Simulation summary

At the scalar-relativistic r2SCAN level, the potassium–lanthanum neutral-atom pair in isolation (lowest state identified, spin-unrestricted SCF) shows an excess of α over β electrons at an interatomic distance of 0.8 Å of 2, an excess of α over β electrons at an interatomic distance of 0.9 Å of 2, an excess of α over β electrons at an interatomic distance of 1 Å of 2, an excess of α over β electrons at an interatomic distance of 1.1 Å of 4, an excess of α over β electrons at an interatomic distance of 1.2 Å of 4 and an excess of α over β electrons at an interatomic distance of 1.3 Å of 4.